Task: estimate the r2SCAN result for orthorhombic NiIr2 (Immm, #71).
Answer: mass per unit volume 18.81 g cm⁻³, energy relative to competing phases 7 meV per atom, energy of cohesion 6.31 eV per atom and DOS at EF 1.02 per eV per atom

Q: What does r2SCAN+rVV10 give for trigonal PdIn36Te17Se18 (P3m1, #156)?
A: The mass per unit volume is 5.66 g cm⁻³, the energy relative to competing phases is 43 meV per atom and the energy of cohesion is 3.16 eV per atom.

Q: What does r2SCAN give for rhombohedral Ta6Fe7 (R3m, #160)?
A: The mass per unit volume is 13.07 g cm⁻³, the energy of cohesion is 6.24 eV per atom and the DOS at EF is 0.524 per eV per atom.

Q: What does r2SCAN give for Rb2V3O8 (P4bm)?
A: The mass per unit volume is 3.39 g cm⁻³, the energy relative to competing phases is -21 meV per atom and the energy of cohesion is 5.53 eV per atom.

Q: What does r2SCAN+D4 give for monoclinic AgGaP2S6 (C2, #5)?
A: The mass per unit volume is 3.48 g cm⁻³ and the energy relative to competing phases is 23 meV per atom.

Task: estimate the r2SCAN result for orthorhombic CaSn2O4 (Imma, #74).
Answer: mass per unit volume 5.27 g cm⁻³, energy relative to competing phases 119 meV per atom and energy of cohesion 4.92 eV per atom

Q: What does PBEsol give for enargite (Cu3AsS4)?
A: The mass per unit volume is 4.62 g cm⁻³, the energy relative to competing phases is 29 meV per atom and the DOS at EF is 0.05 per eV per atom.
In the lab, it shows a density of 4.464 g/cm³ (enargite, natural mineral, near-ideal analysis).

Task: estimate the HSE06 result for triclinic Ca5AlTi3TaSi5O25 (P-1, #2).
Answer: mass per unit volume 3.94 g cm⁻³ and energy relative to competing phases 3 meV per atom

Task: estimate the r2SCAN result for rhombohedral Y2AsO (R-3m, #166).
Answer: mass per unit volume 5.90 g cm⁻³, energy relative to competing phases 279 meV per atom, energy of cohesion 5.73 eV per atom and DOS at EF 0.36 per eV per atom

Task: estimate the r2SCAN result for 1:2 ordered perovskite Ba3CaNb2O9.
Answer: mass per unit volume 5.87 g cm⁻³, energy relative to competing phases -58 meV per atom and energy of cohesion 6.34 eV per atom

Q: What does r2SCAN+U give for MnP4O11 (P21/c)?
A: The mass per unit volume is 2.65 g cm⁻³ and the energy relative to competing phases is -15 meV per atom.

Task: estimate the r2SCAN result for monoclinic Bi4V2O11 (P21/c, #14).
Answer: mass per unit volume 7.53 g cm⁻³ and energy of cohesion 4.81 eV per atom

Task: estimate the r2SCAN+rVV10 result for sulvanite-type Cu3TaS4.
Answer: mass per unit volume 5.13 g cm⁻³ and energy of cohesion 4.83 eV per atom

Q: What does r2SCAN give for Rb3(CO3)F (R-3c)?
A: The mass per unit volume is 3.72 g cm⁻³, the energy relative to competing phases is 6 meV per atom and the energy of cohesion is 4.53 eV per atom.

Task: estimate the r2SCAN result for La3InTe6 (P21212).
Answer: mass per unit volume 6.34 g cm⁻³, energy relative to competing phases 10 meV per atom and energy of cohesion 4.30 eV per atom

Task: estimate the r2SCANh result for cubic Y27SnN26 (Fm-3m, #225).
Answer: mass per unit volume 5.87 g cm⁻³ and energy relative to competing phases 127 meV per atom